Formula & Space group & Case & Theory & Result & observed \\
\hline
LiSrBi & P4/nmm & - & PBEsol & length of lattice vector a 4.786 Å; c lattice constant 7.461 Å; D$_{calc}$ 5.898 g cm⁻³; mean NN distance 3.071 Å; minimum atomic pair distance r$_{min}$ 2.918 Å & - \\
ScZrN$_{2}$ & R$\bar{3}$m, rhombohedral & (10$\bar{1}$0) face, 9.2 Å film & HSE06 & WF 4.01 eV & - \\
Cu$_{2}$InAlS$_{4}$ & I$\bar{4}$2m, tetragonal & - & WC & electron band mass 0.16 mₑ & - \\
scheelite-type yttrium orthovanadate & I4$_{1}$/a, tetragonal & (101) face, 9.1 Å film & r2SCAN & computed band gap 3.42 eV & bulk YVO4 (I41/amd): band gap = 3.8 eV \\